Compound	System	Theory	Remark	Result
thermal ALD of Ru on Ru(101̄5) using Ru(chd)(CO)₃ followed by O₃ and then H₂	doses: 10 Pa for 2 s then 100 Pa for 10 s then 100 Pa for 10 s, with 5 s purges, chd: 1,3-cyclohexadiene	a mean-field microkinetic model on RPBE//rev-vdW-DF2 (worse than guessing on published processes)	this model missed its lab check; every site acts as a step edge in the model; the precursor already loosens a ligand as it lands; the model has no sink for the precursor's carbon, so any that stays limits growth; saturation is unsure, as dense layers rebuild the surface; self-limited growth	net Ru gain per ALD cycle at a substrate temperature of 100 °C 20 atoms/nm²
thermal ALD of RuSi using Ru(CO)₅ followed by SiH₃CH₃ on Ru/Si-terminated CsCl-type RuSi(110)	doses: 10 Pa for 2 s then 100 Pa for 10 s, with 5 s purges	a mean-field microkinetic model on RPBE//rev-vdW-DF2 (worse than guessing on published processes)	this model missed its lab check; growth from the precursor alone may be false; the model has no sink for the precursor's carbon, so any that stays limits growth; saturation is unsure, as dense layers rebuild the surface; unlimited, CVD-like growth from an endless supply of gas, off the film's composition, with solid C favoured; not yet steady	net Ru gain per ALD cycle at a substrate temperature of 200 °C 8.1 atoms/nm²; net Si gain per ALD cycle at a substrate temperature of 200 °C 0.034 atoms/nm²